Computed values

With HSE06, we obtain for an As-on-N substitution (site 5 of 8) in Al7InN8 (Pm) (1 of 16 replaced) a substitution energy of 5.40 eV.
Calculations on La8Cd5MgGe2 (I4/mmm) with PBEsol yield a volume of 28.0 Å³/atom.
With SG4, we obtain for the PdCoAs6 (110) surface (C2/m) (slab thickness = 8.9 Å) a density of states within about 0.2 eV of the Fermi level of 0.342 states/eV per atom.
Calculations on neutral Co on the Y site in CoYF5 (C2/c) (28-atom supercell, elemental reference states) with LDA yield a defect formation energy of 10.08 eV.
Calculations on a neutral Se vacancy (next to 1 Ga and 3 V) in GaCoV3Se8 (R3m) (supercell size: 26 atoms) with PBEsol+DMFT yield a largest lasting moment of a d shell in the paramagnet of 1.210 μB and a largest instantaneous moment of a d shell of 1.978 μB.
Calculations on Hg3Ce (P63/mmc) with MACE-MPA-0 (machine-learned potential) yield an energy of formation of -0.31 eV/atom.
With PBEsol, we obtain for a (001) film of AgNiO2 (about 7 Å thick (on the ordered crystal's own axes), with Na for the outermost Ag) a mean distance to the nearest neighbour of 1.936 Å, a height between the outermost atoms of 5.447 Å and a distance from a replaced site to the nearest atom of the rest of the film of 2.203 Å.
Calculations on Nb4Sr2Ba3O15 (P3m1) with HSE06 yield a theoretical band gap of 4.21 eV.
With r2SCAN-L, we obtain for the (110) surface of Sc5Ru4Au (P4/mmm) (4.5 Å film) a theoretical band gap of 0.00 eV.
With r2SCAN, we obtain for a neutral native As interstitial in Y5LaAs6 (C2/m) (supercell size: 36 atoms) a density of states within about 0.4 eV of the Fermi level of 0.135 states/eV per atom.
Calculations on the InBiO3 (11-20) surface (R3c) (slab thickness = 11.7 Å) with HSE06 yield a theoretical band gap of 3.69 eV.
With LDA, we obtain for a neutral Ta vacancy (site 2 of 3) in Ta3Si5C8 (Pm) (supercell size: 32 atoms) a density of states within about 0.4 eV of the Fermi level of 0.213 states/eV per atom.
With PET-MAD-S 1.6+D3(BJ) (machine-learned potential), we obtain for Zn4Au4Sr5BaAs8 (C2/m) a bulk modulus of 59 GPa.
With LDA, we obtain for a Sb-on-Se substitution (next to 1 In) in InYSe3 (P3m1) (1 of 27 replaced) a net spin moment of the cell of 1.063 μB and a largest spin moment on one atom of 0.615 μB.
With TASK, we obtain for a Pb-on-Si substitution (site 2 of 9) in GeSi9C2 (Pmm2) (1 of 36 replaced) a density of states within about 0.4 eV of the Fermi level of 0.035 states/eV per atom.
Calculations on Ca2AuGa (Amm2) with r2SCAN+D3(BJ)-ATM+SOC (remark: doubtful: it includes the strain energy of another functional's geometry) yield an energy of formation of -0.67 eV/atom.
Calculations on neutral Ga on the Al site in AlGaIn2As4 (R3m) (supercell size: 32 atoms) with r2SCAN yield a theoretical widest gap near the Fermi level of 0.355 eV and a theoretical gap between filled and empty levels of 0.355 eV.
Calculations on a Mn-on-Mg substitution (site 1 of 2) in Pt12Mg3Ge (P4/mmm) (1 of 6 replaced) with PBEsol yield a substitution energy of 0.96 eV.
Calculations on BaGaAlTe4 (P4/nbm) with PET-OMat-S (machine-learned potential) yield a volume of 36.4 Å³/atom.
With PBEsol, we obtain for a Sb-on-Te substitution (site 3 of 4) in a sheet of Hf5Se6Te4 (1 of 8 replaced) a work function of 5.10 eV.
With r2SCAN, we obtain for a Mn-on-vanadium substitution in corundum-type V2O3 (1 of 16 replaced) a density of states within about 0.4 eV of the Fermi level of 0.450 states/eV per atom, a spin polarisation near the Fermi level of 99.29 %, a net spin moment of the cell of 34 μB and a largest spin moment on one atom of 4.040 μB.
Calculations on a P-on-S substitution (next to 1 Ca and 3 Mo) in Mo6CaS8 (R-3) (1 of 16 replaced) with SG4 (remark: doubtful: it includes the strain energy of another functional's geometry) yield a substitution energy of 1.81 eV.
With r2SCAN, we obtain for a neutral Sc vacancy in ScSe (P63/mmc) (supercell size: 32 atoms) a mean outward shift of the defect site's first shell of neighbours of -0.015 Å and a largest shift of a host atom of 0.119 Å.
Calculations on the (11-20) surface of Pd2NiAu (R-3m) (9.6 Å film) with PBEsol yield a surface energy of 1.76 J/m2.